## eta-trimanganese dinitride
DFT (r2SCAN) results
vibrational Helmholtz energy A_vib at 50 K: 58 meV per atom
vibrational Helmholtz energy A_vib at 100 K: 57 meV per atom
vibrational Helmholtz energy A_vib at 200 K: 47 meV per atom
vibrational Helmholtz energy A_vib at 298 K: 30 meV per atom
vibrational Helmholtz energy A_vib at 600 K: -62 meV per atom
vibrational Helmholtz energy A_vib at 1000 K: -240 meV per atom

## O₇SbSm₃ (Cmcm, #63)
DFT (r2SCAN) results
vibrational Helmholtz energy A_vib at 50 K: 60 meV per atom
vibrational Helmholtz energy A_vib at 100 K: 58 meV per atom
vibrational Helmholtz energy A_vib at 200 K: 47 meV per atom
vibrational Helmholtz energy A_vib at 298 K: 29 meV per atom
vibrational Helmholtz energy A_vib at 600 K: -66 meV per atom
vibrational Helmholtz energy A_vib at 1000 K: -247 meV per atom